Within rev-vdW-DF2, the rocksalt InP(110) surface (Fm-3m, No. 225) (film 5.8 angstroms in thickness) is found to have an electronic density of states near the Fermi level (within about 0.2 eV) of 0.647 states/eV per atom. Within r²SCAN+D3(BJ), LaI3 (R-3) is found to have a V/N of 48.1 Å3/atom. the trigonal ordered Ga0.5Al0.5N(11-20) surface (P3m1, No. 156) (film 7.9 angstroms in thickness) was studied in GGA-PBEsol, where its mean nearest-neighbor separation equals 1.861 angstrom, its z_max − z_min of the slab's atomic positions equals 6.399 angstrom and its shortest interatomic contact equals 1.797 angstrom. A sulfur dopant on a nitrogen site (site 4 of 4) in α-Si3N4 (1 out of 16) was studied in GGA-PBE, where its substitution energy equals 4.78 eV.